{"compound": "AlGa2PAs2", "space_group": "Imm2", "system": "(100) surface, 6.0 Å film", "method": "DFT-PBE", "ionization potential [eV]": 5.23}
{"compound": "B1 SrSe (110) surface", "system": "8.8 Å film", "method": "DFT-PBEsol", "ionization potential [eV]": 4.22}
{"compound": "ordered In0.5Sc0.5N (11-20) surface", "space_group": "P3m1", "system": "3.5 Å film", "method": "DFT-PBEsol", "ionization potential [eV]": 4.54}
{"compound": "half-Heusler ScNiSb (110) surface", "system": "4.3 Å film", "method": "DFT-PBE", "ionization potential [eV]": 3.84}